DFT results

compound	theory	ground-state charge for electron chemical potential at midgap [e]
interstitial sulfur within the layer of free-standing single-layer 2H-WS₂	r2SCAN+rVV10	0.00